DFT results

r²SCAN run on CuHg2BSe4 (space group C2) finished: volume per atom = 22 Å³/atom
r²SCAN run on zircon-type ZrSiO₄, Bi dopant on a Si site, 1 out of 8 finished: total magnetization of the cell = 1 μ_B, maximum site-projected spin moment = 0.174 μ_B
PET-OMat-S (machine-learned potential) run on HfZn2Ga2 (space group Cmcm), (110) surface, 7.6 Å film finished: E_surf = 1.3 J m⁻²
mBEEF run on PdCuIn4 (space group I422), neutral N interstitial, 24-atom cell, from the pure elements (remark: doubtful: it includes the strain energy of another functional's geometry) finished: E_form = 1.2 eV
optB88-vdW run on ZrPdTe₄ (space group P3̄m1) finished: density of states within about 0.4 eV of the Fermi energy = 0.453 states/eV per atom
PBEsol run on UTi2O6 (space group C2/m), (110) surface, 3.4 Å film finished: E_surf = 0.8 J m⁻²
r2SCAN+rVV10 run on A15 Mo₃Al (space group Pm3̄n), Cr dopant on an Al site, 1 out of 8 finished: density of states within about 0.4 eV of the Fermi energy = 0.504 states/eV per atom, spin polarization near the Fermi level = 14.45 %, total magnetization of the cell = 2.425 μ_B, maximum site-projected spin moment = 2.435 μ_B
LDA run on RuPd2NiGe2 (space group P42/nmc), (001) surface, 6.4 Å film (remark: doubtful) finished: density of states within about 0.2 eV of the Fermi energy = 1.256 states/eV per atom
PBEsol run on Sc₂TeSe (space group P6̄m2), (112̄0) facet, 5.8 Å thick film finished: E_surf = 0.9 J m⁻²
HSE06 run on CsRbAu₂O₂ (space group Immm) finished: theoretical bandgap = 2.6 eV
PBEsol run on WRh3Al2 (space group P4/mmm), (110) surface, 12.1 Å film finished: work function Φ = 4.8 eV
HSE06 run on TaSi2 (space group P3212), V substituting for Si, 1 in 18 finished: density of states within about 0.4 eV of the Fermi energy = 0.265 states/eV per atom
vdW-DF run on Sr₂Mn₃As₂O₂ (space group I4/mmm), (100) facet, 7.8 Å thick film finished: magnetic moment = 1.0 μB/atom
r2SCANh run on BaAl₂S₂Se₂ (space group Cccm), As dopant on a Se site, 6.25% As doping finished: theoretical width of the largest electronic gap close to EF = 2.462 eV, theoretical E_LUMO − E_HOMO = 1.436 eV, total magnetization of the cell = 1 μ_B, maximum site-projected spin moment = 0.422 μ_B
r²SCAN run on HfZr₂N (space group R3̄m) finished: lattice parameter along the a axis = 3.237 angstrom, cell parameter along the c axis = 23.63 angstrom
HSE06 run on wurtz-stannite MgCu₂SiSe₄, Rh dopant on a Si site, 1 out of 4 (remark: doubtful: it includes the strain energy of another functional's geometry) finished: substitution energy = 2.1 eV
r²SCAN run on FePd9Ag2 (space group P4/mmm) finished: lattice parameter along the a axis = 3.940 angstrom, cell parameter along the c axis = 11.67 angstrom
HSE06 run on ZrFe₄Ge₂ (space group P4₂/mnm) (remark: doubtful) finished: volume per atom = 15 Å³/atom
HSE06 run on CaYSe₂F (space group P4/nmm), (100) facet, 5.9 Å thick film (remark: doubtful: the cell's symmetry or starting geometry may have kept it from a lower structure) finished: theoretical minimum direct band gap = 0.315 eV
PBEsol run on Nd₂CN₂O₂ (space group P3̄m1), (101̄1) facet, 6.2 Å thick film finished: E_surf = 1.1 J m⁻²
r²SCAN run on FrYS₂ (space group R3̄m) finished: elastic constant C44 = 24.71 GPa, isotropic Poisson ratio (VRH) = 0.248, isotropic aggregate VP = 3.941 km s⁻¹, transverse elastic wave velocity in the polycrystal = 2.281 km s⁻¹, θD^el = 242.7 K
r2SCAN+SOC run on Ni2AuCuSn4 (space group P-3m1), Zn substituting for Sn (next to 3 Cu and 3 Ni), 1 in 16 finished: density of states within about 0.4 eV of the Fermi energy = 0.436 states/eV per atom
AM05 run on MoWFe6Si4 (space group I4/mmm) (remark: doubtful: it includes the strain energy of another functional's geometry) finished: formation energy per atom = -0.5 eV atom⁻¹
r²SCAN run on Hf3ZrCN2 (space group R3m), (11-20) surface, 6.4 Å film finished: work function Φ = 3.3 eV